HSE06-D3//r²SCAN+rVV10 predicts that CF2 on a Si(100)-(2×1) slab whose dimer atoms each carry one H (coverage 0.85 per nm², reacted: CHF2 (with H from the surface, on Si)) (remark: not checked against measurements; other products may be lower) has a reactive adsorption energy from the gas (negative if exothermic) of -2.76 eV.